TPSSh predicts that rhombohedral ordered LaAl0.5Ga0.5O3 (R-3) (remark: doubtful: it includes the strain energy of another functional's geometry) has a LaAlO3–LaGaO3 mixing energy (R-3c endmembers as reference) of 3.823 meV/atom.